First-principles data

According to PET-MAD, by classical dynamics, cubic Ba2ZrTiO6 [Fm-3m] (element: O, temperature: 1200, vacancies: 2) has an activation energy of O's diffusion with 2% of its sites empty, in dynamics under a universal potential of 0.81 eV.